crystal; case; theory; remark; shortest bond from adsorbate Cl to surface Pt [Å]; shortest bond from adsorbate Al to surface O [Å]; largest change in Al-Cl bond length on adsorption [Å]; largest change in Al-C bond length on adsorption [Å]
AlMe2Cl adsorbed on Pt(111), with a quarter layer of O in fcc hollows (2×2); molecularly adsorbed at 0.94 per nm²; r²SCAN+rVV10; at best metastable, as a reacted form is lower in r2SCAN+rVV10; 2.43; 1.85; 0.227; 0.011